Calculated properties

formula; space group; expt.; method; incompressibility [GPa]
MnPtGa; F-43m; -; DFT (r2SCAN); 118
LuCoC; P2_1/c; -; DFT (PBEsol); 155
MnV11N6H2; Pm; -; DFT (r2SCAN); 261
Sc2Cr3Ge4; Pnma; -; DFT (PBEsol); 153
CrMn2Co3B3; Pmma; -; DFT (r2SCAN); 229
CuBe2GaS4; I-4; -; DFT (r2SCAN); 93
Ba2AsI; R-3m; -; DFT (r2SCAN); 26
Cs3Ba2Be3F13; P6_3/m; -; DFT (r2SCAN); 39
NiFe2O4; Ima2; NiFe2O4 (Fd-3m): bulk modulus = 198.2 GPa; r²SCAN+U; 190
Ag2Hg3Se4; P-43m; -; r²SCAN+rVV10; 51
VCr3B8; R-3m; -; DFT (r2SCAN); 262
PuCmFe4; P-3m1; -; DFT (r2SCAN); 89